Compound  Case  Theory  Remark  Molecular ΔE_ads (negative for binding) [eV]
OH-terminated amorphous SiO2 (4.1 OH nm⁻²)  H2 adsorbed on a full inhibitor layer of bis(dimethylamino)dimethylsilane (bound by SiMe2(NMe2)2 + H* → SiC4H12N* + C2H7N; 2.1 per nm²), cell footprint 1.45 nm²  optB88-vdW//r2SCAN+rVV10  r2SCAN+rVV10 missed its lab check on layers' densities and losses; one patch of a glass that a learned potential made; the slab has a lower form  -0.11
bare ruthenium(0001)  HfCl4 adsorbed on a full inhibitor layer of butanoic acid (bound by nPrCOOH → C4H7O2* + ½ H2; 6.3 per nm²), less one molecule per cell,, cell footprint 1.57 nm²  rev-vdW-DF2//r2SCAN+rVV10  not checked against measurements  -0.30
bare tungsten(110)  (cyclopentadienyl)tris(dimethylamido)hafnium adsorbed on a full inhibitor layer of C6H6 (bound by C6H6 → C6H5* + ½ H2; 2.7 per nm²), cell footprint 1.48 nm²  optB88-vdW//r2SCAN+rVV10  not checked against measurements  -1.05
β-Si3N4(0001) with 6.0 OH and 6.0 NH per nm², carrying the product of Ru(dmbd)(CO)3 → Ru(dmbd)(CO)2* + CO  H2 adsorbed, cell footprint 1.50 nm²  rev-vdW-DF2//r2SCAN+rVV10  not checked against measurements; the slab has a lower form  -0.08
bare copper(111)  tricarbonyl(trimethylenemethane)ruthenium adsorbed on a full inhibitor layer of benzotriazole (bound by benzotriazole → C6H4N3* + ½ H2; 4.7 per nm²), cell footprint 1.48 nm²  r2SCAN+rVV10  not checked against measurements  -0.46
bare Mo(110)  bis(acetylacetonato)dioxomolybdenum adsorbed on a full inhibitor layer of bis(dimethylamino)dimethylsilane (bound by SiMe2(NMe2)2 → SiC6H17N2* + ½ H2; 2.0 per nm²), 1.54 nm² cell  r2SCAN+rVV10  not checked against measurements; it binds more strongly between the inhibitors; the adsorbed precursor is ionized, so this holds only at about one per cell  -1.22
OH-terminated amorphous Al2O3 (7.2 OH nm⁻²)  MoO2Cl2 adsorbed on a full inhibitor layer of benzotriazole (bound by benzotriazole + OH* → C6H4N3* + H2O; 3.6 per nm²), cell footprint 1.11 nm²  r2SCAN+rVV10  not checked against measurements; one patch of a glass that a learned potential made; the slab has a lower form  -0.50